Q: What does HSE06 give for RbAg2TaTe4 (I-42m)?
A: The computed Eg is 0.51 eV.

Task: estimate the HSE06 result for MoAs2Te2 (P3m1).
Answer: computed Eg 0.87 eV